DFT results

- Hf5Ni (No. 10): PBEsol+DMFT highest long-lived on-site d-electron moment in the paramagnetic (PM) phase 0.183 Bohr magnetons, max. instantaneous d moment 1.048 Bohr magnetons, quasiparticle mass renormalisation 1.113
- Ga2Ti2O7 (No. 14): HSE calculated E_g 5.21 eV
- Mo2Sb3 (No. 12), tin-on-antimony substitution (site 3 of 3), 1 of 18 replaced: r2SCAN+rVV10 (remark: doubtful: the average over energy may be far from the value at the Fermi level itself, and can even change the other way) density of states N(E) averaged over approximately E_F ± 0.4 eV 0.447 states/eV per atom
- BaSr2RhO5 (Immm): PBEsol+DMFT highest long-lived on-site d-electron moment in the paramagnetic (PM) phase 0.527 Bohr magnetons, max. instantaneous d moment 1.387 Bohr magnetons, quasiparticle mass renormalisation 1.587
- Sc3As2Se (No. 71): HSE (remark: doubtful: it includes the strain energy of another functional's geometry) E_form -1.72 eV/atom
- Sr4ZnCdGe4O2S12 (No. 81): GGA-PBEsol static dielectric constant κ 9.3
- FrCrN2 (No. 227), molybdenum-on-chromium substitution, 1 of 8 replaced: r2SCAN+rVV10 substitution energy -0.28 eV
- Sr2ZnO3 (C2/c): r²SCAN average volume per atom 15.1 Å³ per atom
- La3Ir (Pnma), (100) surface, 11.0 Å film: r2SCAN+D3(BJ) electron work function 2.90 eV
- B24C5As (No. 8), far configuration: HSE (remark: doubtful: it includes the strain energy of another functional's geometry) pair interaction energy (negative = attractive) -0.532 eV
- Ir7Co (No. 225), manganese-on-cobalt substitution, 1 of 4 replaced: GGA-PBEsol (remark: doubtful) substitution energy -1.29 eV
- Ti2Ru (No. 139), tantalum-on-titanium substitution, 1 of 18 replaced: r2SCAN+SOC density of states N(E) averaged over approximately E_F ± 0.4 eV 0.897 states/eV per atom